Computed values

Sr3Pr2UP6 [C2/m]; r2SCAN+rVV10; hole effective mass at 3° from the normal to the bc plane 0.78 m_e; m_h* along b 1.5 m_e; effective hole mass along a direction tilted 3° from the c axis 1.9 m_e
TlEuBr3 [Cmcm]; r2SCAN+rVV10; m*_h,a 18 m_e; hole effective mass along c 22 m_e
C14H15BrN2O4 [P21]; r2SCAN+rVV10; m*_h,a 3.5 m_e; m_h* along b 12 m_e
Rb3Pm2ScTe6 [C2/m]; r2SCAN+rVV10; m*_h,a 0.36 m_e; m_h* along b 0.38 m_e; hole effective mass m_h* normal to the (001) plane 2.6 m_e
YGaIrO6 [P-31c]; DFT-r2SCAN; ab-plane hole mass 2.5 m_e; hole effective mass along c 2.9 m_e
Rb3Mo2Br9 [P63/mmc]; r2SCAN+U+rVV10; ab-plane hole mass 3.4 m_e
Li2MnS2 [Ibam]; DFT-r2SCAN; hole effective mass along c 1.4 m_e; m_h* along b 3.5 m_e; m*_h,a 22 m_e
Li4PbPdO6 [C2]; DFT-r2SCAN; hole effective mass at 15° from the normal to the bc plane 1.6 m_e; effective hole mass along a direction tilted 15° from the c axis 2.8 m_e; m_h* along b 16 m_e
Li3EuMnN3 [R-3]; DFT-r2SCAN; ab-plane hole mass 9.0 m_e
Gd2OS2 [P21/c]; DFT-r2SCAN; effective hole mass along a direction tilted 10° from the c axis 0.50 m_e; m_h* along b 3.2 m_e; hole effective mass at 10° from the normal to the bc plane 3.5 m_e
CsRbK2OCl2 [I4mm]; r2SCAN+rVV10; ab-plane hole mass 1.2 m_e
BaY3F11 [Pmma]; DFT-r2SCAN; m_h* along b 2.8 m_e